Calculated properties

hexagonal La2O3 (space group P-3m1), vacancy of La, charge -2, spin 1/2, about Cs symmetry, nucleus: La with 7 O at 2.31 to 2.79 Å, 2.73 Å from the atom with the most spin, mean of 2 alike by DFT-HSE06 (remark: this charge is never the stable one; the state is in doubt; the isotropic part lacks core polarization) => A_iso(¹³⁹La) -6.98 MHz, b(¹³⁹La) (A∥ = a_iso + 2b) 5.99 MHz